When LaRuGa (space group Pnma, no. 62) is calculated with r2SCAN meta-GGA, the mean Bader basin volume (La) is 21.4 Å³, the mean Bader basin volume (Ru) is 22.9 Å³ and the mean Bader basin volume (Ga) is 17.4 Å³.